{"formula": "BiSb3Se3Te3", "case": "2D sheet, +1.2% biaxial strain in its plane", "xc": "GGA-PBE", "average electron effective mass [m_0]": 0.10}
{"formula": "LaAlO3", "sg": "Imma", "case": "at 4 GPa", "xc": "GGA-PBEsol", "average electron effective mass [m_0]": 0.60}
{"formula": "ordered Ge0.25Si0.75O2", "sg": "C2", "case": "on the lattice of SnSi3O8", "xc": "PBE+rVV10L+U", "average electron effective mass [m_0]": 0.61}
{"formula": "InGa3Al3Sb7", "sg": "Cm", "xc": "rSCAN", "remark": "doubtful", "average electron effective mass [m_0]": 0.18}
{"formula": "PbBr2", "sg": "P42/mnm", "xc": "GGA-PBE", "remark": "doubtful", "average electron effective mass [m_0]": 0.31}
{"formula": "CsPbBr2Cl", "sg": "P4/mmm", "case": "+1.6% biaxial strain in the (100) plane", "xc": "GGA-PBEsol", "average electron effective mass [m_0]": 0.21}
{"formula": "Sr2HfTiO6", "sg": "P4/mmm", "case": "at 5 GPa", "xc": "GGA-PBEsol", "remark": "doubtful", "average electron effective mass [m_0]": 0.63}
{"formula": "Mg4Zn3O7", "sg": "R-3m", "case": "-1.2% biaxial strain in the (0001) plane", "xc": "GGA-PBE", "average electron effective mass [m_0]": 0.33}
{"formula": "Zn2GeSiN4", "sg": "Pc", "xc": "GGA-PBEsol", "average electron effective mass [m_0]": 0.26}
{"formula": "Li4Ti2SiGeO10", "sg": "P-4m2", "case": "+3.6% biaxial strain in the (001) plane", "xc": "GGA-PBEsol", "average electron effective mass [m_0]": 1.65}
{"formula": "LiSnNO", "sg": "Pca21", "xc": "mBJ", "average electron effective mass [m_0]": 0.42}
{"formula": "CuH2N", "sg": "I-4", "case": "at 2 GPa", "xc": "r²SCAN", "average electron effective mass [m_0]": 1.49}
{"formula": "InB3N4", "sg": "P-43m", "xc": "vdW-DF2", "average electron effective mass [m_0]": 0.79}
{"formula": "hexagonal BN", "case": "+1.6% uniaxial strain along [1-100], other dimensions held", "xc": "non-SCC DFTB+LJ (tight binding)", "average electron effective mass [m_0]": 0.59}
{"formula": "beta-NaS", "case": "at 4 GPa", "xc": "r²SCAN", "average electron effective mass [m_0]": 0.57}
{"formula": "ZnCd2Se2Te", "sg": "P3m1", "xc": "PBE+D3", "average electron effective mass [m_0]": 0.06}
{"formula": "Pb2HfZrO6", "sg": "P4mm", "case": "-1% biaxial strain in the (100) plane", "xc": "GGA-PBE", "average electron effective mass [m_0]": 0.31}
{"formula": "Cs5NaSe3", "sg": "P-62m", "xc": "GGA-PBE", "average electron effective mass [m_0]": 0.31}
{"formula": "BaSrZrTiO6", "sg": "Pmm2", "xc": "TASK", "average electron effective mass [m_0]": 0.78}
{"formula": "Sr2ZrTiO6", "sg": "Fm-3m", "case": "-1% biaxial strain in the (111) plane", "xc": "GGA-PBEsol", "average electron effective mass [m_0]": 0.56}
{"formula": "ferruccite (NaBF4)", "case": "+3.6% shear strain between [010] and [001]", "xc": "GGA-PBE", "average electron effective mass [m_0]": 0.64}
{"formula": "fluorite MgF2", "sg": "Fm-3m", "xc": "GGA-PBE", "average electron effective mass [m_0]": 0.49}
{"formula": "tetragonal CaTiO3", "xc": "GGA-PBEsol", "remark": "doubtful", "average electron effective mass [m_0]": 0.73}
{"formula": "HfGe2TiO8", "sg": "C2/m", "case": "-2% biaxial strain in the (010) plane", "xc": "GGA-PBEsol", "average electron effective mass [m_0]": 0.48}
{"formula": "In3GaO6", "sg": "R3", "case": "+2% biaxial strain in the (0001) plane, other dimensions held", "xc": "GGA-PBEsol", "average electron effective mass [m_0]": 0.14}
{"formula": "RbAgI2", "sg": "P-3m1", "xc": "GGA-PBEsol", "average electron effective mass [m_0]": 0.23}
{"formula": "Hf3ZrO8", "sg": "P-1", "xc": "revPBE", "average electron effective mass [m_0]": 0.95}
{"formula": "alpha-GeTe", "sg": "R3m", "case": "-1.5% biaxial strain in the (0001) plane", "xc": "GGA-PBE", "remark": "doubtful: the gap is so narrow that the bands may be inverted", "average electron effective mass [m_0]": 0.08}
{"formula": "MgHfO3", "sg": "R32", "xc": "r²SCAN", "remark": "doubtful", "average electron effective mass [m_0]": 0.92}
{"formula": "PbCl2", "case": "2D sheet", "xc": "GGA-PBEsol", "average electron effective mass [m_0]": 0.41}
{"formula": "Si", "sg": "I-43m", "xc": "GGA-PBE", "average electron effective mass [m_0]": 0.65, "observed": "Si (phase not stated): electron mass 0.19 m_e (light electrons (smaller of two masses))"}
{"formula": "Cs2AuScCl6", "sg": "P-3m1", "xc": "GGA-PBEsol", "remark": "doubtful", "average electron effective mass [m_0]": 0.79}